Simulation summary

Within PBEsol ΔSCF on r2SCAN+rVV10 geometries, a Mg atom (bonded to 10 C, and to O of the surface) of intact adsorbed Mg(EtCp)2 on α-cristobalite SiO2(101) with 4.9 single silanols per nm² (coverage 0.61 per nm²) (remark: not checked against measurements) is found to have a core-level Mg 2p3/2 binding-energy shift (relative to Mg bonded to 10 C in gaseous Mg(EtCp)2) of -0.36 eV.
Within r2SCAN+rVV10, the reaction Si-H* + SiMe3(NMe2) → Si-SiMe3* + HNMe2 (SiMe3(NMe2) = (dimethylamino)trimethylsilane) on (0001) face of beta-Si₃N₄ carrying 6.0 silicon-hydrogen bonds and 6.0 NH groups per square nanometre (surface cell area 1.50 nm²) is found to have a length of the new Si-Si bond in the product of 2.36 Å.
The etch step (*Si)2SiCl2 + Cl(g) → (*Si)SiCl3 + *Si• (Cl• breaking the Si-Si back bond; once the site has reacted with 1 Cl2) on Si(100)-(2×1):Cl with one Cl on each dimer atom (1.18 nm² supercell) was studied in HSE06-D3(BJ)//r2SCAN+rVV10 (remark: this method missed its lab check on barriers; includes the strain of a crowded layer; semilocal DFT tends to lower or remove radicals' barriers; the path was followed in a higher electronic state; the saddle may be that of another motion; without the halogen atom's spin-orbit coupling), where its transition-state energy (relative to the separated reactants) equals -0.19 eV.
Within r2SCAN+rVV10//rev-vdW-DF2, the reaction Cu(P(CH3)3)Cp(g) + 9/2 [AlH(CH3)2]2(g) → CuAl2(s) + AlCp(g) + 6 Al(CH3)3(g) + P(CH3)3(g) + 9/2 H2(g) (remark: this method missed its lab check, putting depositions too far uphill) is found to have an electronic reaction energy of 3.50 eV, a reaction free energy with each gas at 1 bar (200 °C) of -1.56 eV, a reaction free energy with each gas at 1 bar (300 °C) of -2.51 eV and a reaction free energy with each gas at 1 bar (400 °C) of -3.47 eV.